[HSE06] tetragonal rutile SnO2, Cd substituting for Sn (CdSn), charge +1, spin 3/2, about C1 symmetry, nucleus: O with 2 Sn at 2.12 to 2.13 Å and 1 Cd at 2.31 Å, with the most spin, mean of 2 alike: principal ¹⁷O hyperfine value (smallest in size) = 26.8 MHz, principal ¹⁷O hyperfine value (middle in size) = 27.4 MHz, principal ¹⁷O hyperfine value (largest in size) = -101 MHz, core-polarization part of the isotropic ¹⁷O hyperfine coupling = 36.6 MHz
[r2SCAN-D4//ωB97X-D3(BJ)] reaction of SiH(CH3)3 with PH3 to form CH3Si(CH3)2PH2 and H2 in the gas phase: reaction enthalpy at 298 K = -16.5 kJ/mol
[transition-state theory on HSE06-D3(BJ)//r2SCAN+rVV10] pristine monoclinic ZrO2(001), etch step CF3I(g) → CF3 (on 1 O and 1 Zr) + I (on 2 Zr), with the surface's O-Zr formed (CF3I breaking its C-I bond), periodic surface cell, 1.07 nm² in area (remark: not checked against measurements; the surface is metastable, as it has a lower form): log10 of the rate of crossing the barrier in s⁻¹ (from the gas at 1 Torr, per free site, 250 °C) = -10.1, log10 of the rate of crossing the barrier in s⁻¹ (from the gas at 1 Torr, per free site, 600 °C) = -5.5, log10 of the rate constant of crossing the barrier in s⁻¹ (from the adsorbed state, 25 °C) = -19.0, log10 of the rate constant of crossing the barrier in s⁻¹ (from the adsorbed state, 250 °C) = -5.5, log10 of the rate constant of crossing the barrier in s⁻¹ (from the adsorbed state, 600 °C) = 1.7
[ωB97X-D3(BJ)] homogeneous gas-phase silylation step WO2Cl2 + Si2Cl6 → WO2(SiCl3)Cl + SiCl4: W-Cl distance (reacting bond in the first reactant) = 2.25 Å, W-Cl Mayer bond order (reacting bond in the first reactant) = 1.09, Hirshfeld charge on the W in the first reactant = 0.78 e, Si-Si distance (reacting bond in the second reactant) = 2.31 Å, Si-Si Mayer bond order (reacting bond in the second reactant) = 0.90, Hirshfeld charge on the Si at the reaction site in the second reactant = 0.24 e